Computed values

Q: What does LAK on r2SCAN geometries give for an O atom (bonded to 1 Ga and 3 Zn; 2.60 Å from the defect) at interstitial H (charge -1; as H on metal; nearest metals Zn at 1.7 Å, Ga at 1.8 Å, Zn at 2.2 Å, Zn at 3.0 Å and Zn at 3.1 Å) in amorphous Ga-Zn oxide (Ga:Zn = 1:5) (remark: such values missed their lab check; a learned potential made the glass; usually not the lowest form at this charge; the sign means little, as η is near 1)?
A: The ¹⁷O NMR quadrupolar coupling parameter C_Q is -2.38 MHz.

Q: What does LAK on r2SCAN geometries give for an O atom (bonded to 2 In and 1 Ga; 3.85 Å from the defect) at two interstitial H from a split H2 (charge 0; as one H on metal and a hydroxyl; the metals nearest to either H are Zn at 1.9 Å, In at 1.9 Å, Ga at 2.4 Å, In at 2.5 Å and Zn at 3.2 Å) in a-InGaZnO<sub>4</sub> at a low density of 4.75 g/cm³ (remark: such values missed their lab check; a learned potential made the glass)?
A: The ¹⁷O NMR quadrupolar coupling parameter C_Q is 4.20 MHz.